DFT results

HSE06 on r2SCAN geometries run on a-InGaZnO (In:Ga:Zn = 1:2:1), H atom (of a hydroxyl; nearest O at 0.967 and 2.52 Å; its O has Zn at 1.93 Å (which has 6 O), Zn at 2.02 Å (5 O)) at interstitial H (charge -1; as a hydroxyl; nearest metals Zn at 2.3 Å, Zn at 2.4 Å, Zn at 2.6 Å, Ga at 2.8 Å and Ga at 3.5 Å) (remark: such values missed their lab check, which had only other elements; a learned potential made the glass; metals trap two of the electrons, and in HSE06 such forms are almost never as stable as charge +1; includes a lasting rearrangement of the glass) finished: quadrupole coupling C_Q of ²H = 0.302 MHz, field-gradient asymmetry η = 0.06
rev-vdW-DF2//r2SCAN+rVV10 run on clean InAs (110), reaction Te (adatom) + As (top layer) → Te (top layer) + As (adatom) (incorporation of an adatom), 1.57 nm² surface cell (remark: not checked against measurements) finished: incorporation energy (negative if favourable) = 0.09 eV